{"formula": "surface reaction Ir(CH2CHCH2)(CO)3_ads → Ir(CH2CCH2)(CO)3_ads + H_ads on Ir(211) with 7.7 × 10¹⁴ cm⁻² of preadsorbed CO", "case": "1.82 nm² of surface per periodic cell", "xc": "optB88-vdW//rev-vdW-DF2", "remark": "the same calculation in rev-vdW-DF2 missed its lab check on clean surfaces' barriers; an adsorbed state may be short-lived; it may split as it lands", "activation barrier relative to the adsorbed reactant [eV]": 0.01}
{"formula": "surface reaction CH3OH* → CH2OH* + H* on the (0001) face of ruthenium at an initial methylcyclopentadienyl (MeCp) coverage of 1.9 nm⁻²", "case": "1.59 nm² of surface per periodic cell", "xc": "optB88-vdW//rev-vdW-DF2", "remark": "the same calculation in rev-vdW-DF2 missed its lab check on clean surfaces' barriers", "activation barrier relative to the adsorbed reactant [eV]": 0.75, "ETS − E(separately adsorbed products) [eV]": 1.00}
{"formula": "reaction cyclo[C(CH3)(CHC(CH3)(O))OSi]* → SiC(CH3)(CHC(CH3)(O))(O)* on Rh(100)", "xc": "optB88-vdW//rev-vdW-DF2", "remark": "the same calculation in rev-vdW-DF2 missed its lab check; further bonds break past the saddle", "activation barrier relative to the adsorbed reactant [eV]": 2.16}
{"formula": "the reaction Si3H8* → SiH3SiH2* + SiH3* on Si-terminated CoSi2(111) precovered with 0.7 iPr-dad per nm²", "case": "1.49 nm² cell, iPr-dad: 1,4-diisopropyl-1,4-diazabutadiene", "xc": "r2SCAN+rVV10//rev-vdW-DF2", "remark": "the same calculation in rev-vdW-DF2 missed its lab check on clean surfaces' barriers", "activation barrier relative to the adsorbed reactant [eV]": 0.79, "ETS − E(separately adsorbed products) [eV]": 2.67, "saddle-point energy with respect to the gaseous reactant [eV]": 0.15}
{"formula": "reaction MoH2(EtCp)2* → MoH2(cyclo[C(CH2CH2)CHCHCHCH])(EtCp)* + H* on Mo(110)", "xc": "rev-vdW-DF2", "remark": "this method missed its lab check; an adsorbate's ring lies on the surface, and has nearly left its metal; it probably has a faster way to split", "activation barrier relative to the adsorbed reactant [eV]": 0.70}
{"formula": "CCCC(CF3)O* → CCCC(CF2)O* + F* on θ-CuAl2(101) (Al/Cu-terminated)", "xc": "RPBE//rev-vdW-DF2", "remark": "the surface itself rearranges", "activation barrier relative to the adsorbed reactant [eV]": 0.60}